Simulation summary

According to BEEF-vdW, the (110) surface of CaSc4Zn5 (P4/mmm) (9.5 Å film) has a density of states within about 0.2 eV of the Fermi level of 1.017 states/eV per atom.

According to r2SCAN+SOC, Rh₂Ru (I4/mmm) has a density of states within about 0.2 eV of the Fermi level of 0.930 states/eV per atom and a mean Fermi velocity of 5.659 10⁵ m/s.

At the DFT-r2SCAN level, a (10-10) film of Cu2Al (about 11 Å thick ({211} on the underlying cubic axes), with Pt for the outermost Al) shows a density of states within about 0.2 eV of the Fermi level of 0.328 states/eV per atom.

At the DFT-HSE06 level, a (100)-oriented slab of HfScSn (about 8 Å thick ({110} on the underlying tetragonal axes)) shows a density of states within about 0.2 eV of the Fermi level of 0.755 states/eV per atom.

At the MS-PBEl level, Mg₅NiZn₄ (P4/mmm) shows a density of states within about 0.2 eV of the Fermi level of 0.332 states/eV per atom.

At the SCAN+rVV10 level, the (100) face of AuPd₂Zr (I4/mmm) (8.1 Å film) shows a density of states within about 0.2 eV of the Fermi level of 0.808 states/eV per atom.

At the HISS level, the (010) surface of Ni7Zn3 (C2/m) (3.6 Å film) (remark: doubtful: the cells may be in different spin or electronic states, so their differences needn't come from the stated change) shows a density of states within about 0.2 eV of the Fermi level of 0.216 states/eV per atom, a spin polarisation near the Fermi level of -4.15 % and a largest spin moment on one atom of 0.960 μB.

According to LDA+SOC, the (010) face of GeTi₅ (Cmmm) (12.7 Å film) has a density of states within about 0.2 eV of the Fermi level of 1.556 states/eV per atom.

According to DFT-HSE06, the (100) face of CoCu₃Ti₄ (I4mm) (10.7 Å film) has a density of states within about 0.2 eV of the Fermi level of 0.530 states/eV per atom.

According to DFT-r2SCAN, a (10-10) film of MgZrAl (about 14 Å thick (on the ordered crystal's own axes), with Si for the outermost Al) (remark: doubtful: the average over energy may be far from the value at the Fermi level itself, and can even change the other way) has a density of states within about 0.2 eV of the Fermi level of 0.580 states/eV per atom.

According to r2SCAN+D4, the (110) face of Ag₄Al (I4/m) (9.0 Å film) (remark: doubtful) has a density of states within about 0.2 eV of the Fermi level of 0.298 states/eV per atom.

According to DFT-HSE06, the (110) face of AuIn₈ (I4/mmm) (13.9 Å film) has a density of states within about 0.2 eV of the Fermi level of 0.363 states/eV per atom.

According to r2SCAN+SOC, Pt₃Ti₂Zn₂ (R3̄m) has a density of states within about 0.2 eV of the Fermi level of 0.509 states/eV per atom.

At the HSE12s level, the (001) face of C₂FeY₂ (C2/m) (11.3 Å film) shows a density of states within about 0.2 eV of the Fermi level of 0.215 states/eV per atom, a spin polarisation near the Fermi level of -10.67 % and a largest spin moment on one atom of 2.546 μB.

At the DFT (LDA) level, NiTe (R3m) shows a density of states within about 0.2 eV of the Fermi level of 0.677 states/eV per atom and a mean Fermi velocity of 4.844 10⁵ m/s.

At the DFT-HSE06 level, the (100) face of SiTi₈ (I4/mmm) (12.9 Å film) shows a density of states within about 0.2 eV of the Fermi level of 0.688 states/eV per atom.